Simulation summary

* second transition state in the aqueous cleavage of the Si-Si bond of SiH2F-SiH3 (a cluster model of silicon) by HF, 3 further explicit waters, etchant at 1 mol/L, associative path; at this point: Si-Si breaks and H transfer: ωB97M-V/SMD//B3LYP-D4 Si-Si Wiberg bond order (bond to the leaving group) 0.35, intrinsic atomic orbital charge on the central Si 1.37 e, intrinsic atomic orbital charge on the leaving Si -0.14 e
* the second transition state in the aqueous cleavage of the Si-Si bond of SiH(SiH3)(OH)-SiH3 (a cluster model of silicon) by HF, 3 further explicit waters, etchant at 1 mol/L, associative path; at this point: Si-Si breaks and 2 H transfers: ωB97M-V/SMD//B3LYP-D4 Si-Si Wiberg bond order (bond to the leaving group) 0.13, intrinsic atomic orbital charge on the central Si 1.24 e, intrinsic atomic orbital charge on the leaving Si -0.26 e
* the first transition state in the aqueous cleavage of the Si-Si bond of SiH2(OH)-Si(SiH3)3 (a cluster model of silicon) by HF, 3 further explicit waters, etchant at 1 mol/L, associative path; at this point: Si-F forms and 2 H transfers: ωB97M-V/SMD//B3LYP-D4 Si-Si Wiberg bond order (bond to the leaving group) 0.90, intrinsic atomic orbital charge on the central Si 0.94 e, intrinsic atomic orbital charge on the leaving Si -0.24 e, Si-F Wiberg bond order (forming bond) 0.31
* second transition state in the aqueous cleavage of the Si-Si bond of Si(SiH3)(NH2)(OH)-SiH3 (a cluster model of silicon with nitrogen) by OH⁻, 3 further explicit waters, etchant at 1 mol/L, associative path; at this point: Si-Si breaks: ωB97M-V/SMD//B3LYP-D4 Si-Si Wiberg bond order (bond to the leaving group) 0.33, intrinsic atomic orbital charge on the central Si 1.35 e, intrinsic atomic orbital charge on the leaving Si -0.17 e
* the first transition state in the aqueous oxidation of the Si-Si bond of SiH2(OH)-SiH2SiH3 (a cluster model of silicon) by H2O2, 3 further explicit waters, etchant at 1 mol/L, multistep oxidation; at this point: Si-O forms and H transfer: ωB97M-V/SMD//B3LYP-D4 Si-Si Wiberg bond order (bond to the leaving group) 0.91, intrinsic atomic orbital charge on the central Si 0.90 e, intrinsic atomic orbital charge on the leaving Si 0.14 e, Si-O Wiberg bond order (forming bond) 0.33
* first transition state in the aqueous cleavage of the Si-Si bond of SiH(SiH3)F-SiH3 (a cluster model of silicon) by OH⁻, 3 further explicit waters, etchant at 1 mol/L, associative path; at this point: Si-O forms and 2 H transfers: ωB97M-V/SMD//B3LYP-D4 Si-Si Wiberg bond order (bond to the leaving group) 0.97, intrinsic atomic orbital charge on the central Si 0.72 e, intrinsic atomic orbital charge on the leaving Si 0.37 e, Si-O Wiberg bond order (forming bond) 0.14
* the second intermediate in the aqueous cleavage of the Si-Si bond of SiF-Si at a corner of a ten-atom cage cut from silicon and capped with H, as on a (111) face (a cluster model of silicon) by HF2⁻, 3 further explicit waters, etchant at 1 mol/L, associative path; at this point: with the bond broken and a new group on the center: ωB97M-V/SMD//B3LYP-D4 Si-Si Wiberg bond order (bond to the leaving group) 0.04, intrinsic atomic orbital charge on the central Si 1.15 e, intrinsic atomic orbital charge on the leaving Si -0.25 e
* intermediate in the aqueous cleavage of the Si-Si bond of Si(SiH3)(NH2)(OH)-SiH3 (a cluster model of silicon with nitrogen) by water, 3 further explicit waters, in pure water, associative path; at this point: adduct: ωB97M-V/SMD//B3LYP-D4 Si-Si Wiberg bond order (bond to the leaving group) 0.93, intrinsic atomic orbital charge on the central Si 1.03 e, intrinsic atomic orbital charge on the leaving Si 0.32 e
* the fourth intermediate in the aqueous cleavage of the Si-Si bond of Si(NH2)3-SiH3 (a cluster model of silicon-rich nitride) by HF, 3 further explicit waters, etchant at 1 mol/L, associative path; at this point: adduct: ωB97M-V/SMD//B3LYP-D4 Si-Si Wiberg bond order (bond to the leaving group) 0.81, intrinsic atomic orbital charge on the central Si 1.48 e, intrinsic atomic orbital charge on the leaving Si 0.20 e
* second transition state in the aqueous cleavage of the Si-Si bond of SiH2(OH)-SiH3 (a cluster model of silicon) by OH⁻, 3 further explicit waters, etchant at 1 mol/L, associative path; at this point: Si-Si breaks: ωB97M-V/SMD//B3LYP-D4 Si-Si Wiberg bond order (bond to the leaving group) 0.42, intrinsic atomic orbital charge on the central Si 1.22 e, intrinsic atomic orbital charge on the leaving Si -0.16 e
* the first transition state in the aqueous cleavage of the Si-Si bond of SiH(SiH3)(OH)-SiH3 (a cluster model of silicon) by OH⁻, 3 further explicit waters, etchant at 1 mol/L, associative path; at this point: Si-O forms: ωB97M-V/SMD//B3LYP-D4 Si-Si Wiberg bond order (bond to the leaving group) 0.95, intrinsic atomic orbital charge on the central Si 0.73 e, intrinsic atomic orbital charge on the leaving Si 0.34 e, Si-O Wiberg bond order (forming bond) 0.17
* third transition state in the aqueous oxidation of the Si-Si bond of Si(SiH3)(OH)2-SiH3 (a cluster model of silicon) by H2O2, 3 further explicit waters, etchant at 1 mol/L, multistep oxidation; at this point: Si-O forms, Si-Si breaks, O-O breaks and 3 H transfers: ωB97M-V/SMD//B3LYP-D4 Si-Si Wiberg bond order (bond to the leaving group) 0.67, intrinsic atomic orbital charge on the central Si 1.21 e, intrinsic atomic orbital charge on the leaving Si 0.29 e